When Ca3Sb2 [No. 62] is calculated with r2SCAN+rVV10 and r2SCAN, the electron polaron mass is 1.9 m_e and the hole polaron mass is 2.7 m_e.
We ran r2SCAN meta-GGA on Tl3ThF7 [Cmcm] and found that its electron polaron mass is 1.7 m_e and its hole Frohlich coupling is 9.43.
We ran r2SCAN meta-GGA on Ba3TiSn2O9 [P-3m1] and found that its electron polaron mass is 0.98 m_e.
When Na4HgP2 [No. 166] is calculated with r2SCAN+rVV10 and r2SCAN, the electron polaron mass is 1.0 m_e.